Calculated properties

* gas-phase ion-pair formation e⁻ + Hmmp → CH3OCH2C(CH3)2⁺ + OH⁻ + e⁻, parent molecule: 1-methoxy-2-methyl-2-propanol: CCSD(T)//ωB97X-D3(BJ) (remark: not checked against measurements) thermochemical onset at 0 K 9.11 eV
* wurtzite GaN with Be on 6.25% of the cation sites and compensating vacancies on 2.08% of the N sites, zero pressure, one Ga45Be3N47 SQS: HSE06 (remark: the same calculation in r2SCAN+rVV10 missed its lab check) in-plane optical dielectric constant (perpendicular to c) 5.06, εzz^∞ (z ∥ c) 5.24
* equilibrium in water between reactants [WOF4(OH)]⁻ + HF and products [WOF5]⁻ + H2O: r2SCAN-D4/SMD//B3LYP-D4 with 12 explicit outer waters (remark: not checked against measurements, and ωB97M-V/SMD's mean absolute error on binding constants is 1.8 log units) common logarithm of the reaction equilibrium constant at 25 °C -0.5
* bare amorphous Al2O3, Cl atom (bonded to Hf; Cl-Hf 2.35 Å) of intact adsorbed HfCl4, coverage 0.90 per nm²: r2SCAN+rVV10 (remark: one small patch, and a learned potential made the glass; at best metastable, as a reacted form is lower) height above the topmost non-hydrogen atom of the adsorbate-free surface 3.9 Å